Simulation summary

1. oxygen vacancy containing a single hydrogen atom, amorphous InGaZnO4, 3 K/ps cooling, mean over sites, E_F = E_CBM, vs. ½O2 and ½H2: HSE06 (remark: a learned potential made the glass; not checked against measurements; some of its traps are shallow in r2SCAN, and may ionise in a larger cell) energy required to form the defect in charge state -1 4.63 eV
2. a-Si3N4 with 4.3 NH2/nm² and 4.3 NH/nm², reaction N-H* + Ru(EtCp)2 → N-Ru(EtCp)* + EtCpH (Ru(EtCp)2 = bis(ethylcyclopentadienyl)ruthenium) at a full inhibitor layer of HCOOH (bound by HCOOH + NH2* → CHO2* + NH3; 4.3 per nm²), 1.16 nm² periodic slab, gas held at 10 Pa: transition-state theory on r2SCAN+rVV10 (remark: not checked against measurements; its edge-sharing tetrahedra may be unusually reactive; one patch of a glass that a learned potential made; the slab has a lower form; with estimated vibrations) 250 °C desorption rate constant of the gaseous product, as log10(k/s⁻¹) 5.7, log10 of the reactive sticking coefficient at 250 °C -23.2
3. the aqueous oxidation of the Ge-Ge bond of GeH(GeH3)(OH)-GeH3 (a cluster model of germanium) by H2O2, 3 further explicit waters, etchant at 1 mol/L, multistep oxidation: ωB97M-V/C-PCM//B3LYP-D4 (remark: this method missed its lab check) Gibbs free energy of the reactant complex relative to the separated reactants at 25 °C 23.3 kJ/mol, Gibbs free energy of the first transition state (Ge-O bond formation and 2 H transfers) relative to the separated reactants at 25 °C 111.3 kJ/mol, Gibbs free energy change for forming the intermediate adduct from the separated reactants at 25 °C 105.4 kJ/mol, Gibbs free energy change from the free reactants to the second transition state (Ge–O bond forms as the Ge–Ge and O–O bonds break) at 25 °C 153.0 kJ/mol, Gibbs free energy change from the separated reactants to the product complex at 25 °C -353.2 kJ/mol
4. an adlayer of atomic C on Mo(111), 1.2 nm² cell: rev-vdW-DF2 work function for an areal density of 0.8 adsorbates per nm² 4.30 eV, mean Bader charge per adsorbate at 0.8 per nm² -1.20 e
5. gaseous GaCl3(NHMe2): PBE0-D3(BJ) total dipole moment 6.51 D, energy of the highest-lying occupied molecular orbital -8.54 eV, calculated HOMO–LUMO gap 7.73 eV, vibrational zero-point energy 263.7 kJ/mol, S⦵(298 K) 432 J/(mol K), harmonic wavenumber of the most intense infrared absorption 416 cm^-1
6. α-cristobalite SiO2(101) with 4.9 NH2 per nm², band of the Si-N stretch of NH2 bonded to Si (mixed with the motion of the slab's own bonds; rock of NH2 bonded to Si; 2 modes per cell) at the reacting site before the step N-H* + HfCl4 → N-HfCl3* + HCl, 1.6 nm² cell: r2SCAN+rVV10 (remark: not checked against measurements; one of several forms of this termination) absolute IR intensity A per cell (E-field perpendicular to the surface) 140 km/mol
7. surface reaction CH3C(CH3)CH3_ads → CH3C(CH2)CH3_ads + H_ads on TiN(100), N/Ti termination: harmonic transition-state theory on optB88-vdW//rev-vdW-DF2 (remark: the same calculation in rev-vdW-DF2 missed its lab check on barriers; a much lower path may exist) log₁₀ of the forward rate constant k_f (s⁻¹) at 200 °C 1.1, log₁₀ of the forward rate constant k_f (s⁻¹) at 300 °C 3.4, log₁₀ of the forward rate constant k_f (s⁻¹) at 400 °C 5.1, log₁₀(k_−1/s⁻¹), reverse step, per site with θ = 1 for each reacting adsorbate, T = 300 °C 6.2
8. In6 cluster on freestanding monolayer MoS2 with one in 16 top S atoms missing, no reaction with the surface: r2SCAN+rVV10 (remark: this method missed its lab check; a larger cell may hold a lower, longer shape; the flat form isn't level) energy of the heaped or upright form less the flat-lying form 0.05 eV
9. gas-phase dissociative electron attachment e⁻ + Ru(MeCp)H → RuH + MeCp⁻: r2SCAN-D4//ωB97X-D3(BJ) (remark: not checked against measurements) thermodynamic threshold (T = 0 K) 2.15 eV
10. amorphous 4:1:1 indium-gallium-zinc oxide, In atom (with a share of the trapped electrons; neighbours O at 2.13, 2.14, 2.18 and 2.49 Å; nearest metal In at 2.82 Å; 5.17 Å from the defect) at interstitial H (charge -1; as a hydroxyl; nearest metals In at 2.4 Å, Zn at 2.5 Å, In at 2.5 Å, In at 2.8 Å and In at 2.9 Å): HSE06 ΔSCF on r2SCAN geometries (remark: not checked against measurements; a learned potential made the glass; metals trap two of the electrons, and in HSE06 such forms are almost never as stable as charge +1; includes a lasting rearrangement of the glass; without the cell's charged background, about 0.2 eV higher per unit of positive charge) In 3d core-level binding energy shift relative to the In average in the defect-free film -0.37 eV
11. (Ga, P) co-doped anatase TiO2 (1 Ga_Ti + 1 P_Ti in 8 f.u.), most stable configuration found, fully relaxed cell: r2SCAN+rVV10 (remark: this method missed its lab check; these methods wrongly put other TiO2 phases below rutile) energy difference ΔE relative to the rutile structure -5.4 meV per formula unit
12. 4H-SiC [P63mc], Si on C's site next to interstitial O, 4H polytype, charge +2, C1 symmetry, atom: the defect's O, with 3 Si as neighbours: r2SCAN highest single-atom vibrational wavenumber with all other atoms frozen 747 cm^-1, single-atom vibrational frequency along the axis of intermediate stiffness with all other atoms frozen 608 cm^-1, ν̃_E (softest axis, all other atoms fixed) 327 cm^-1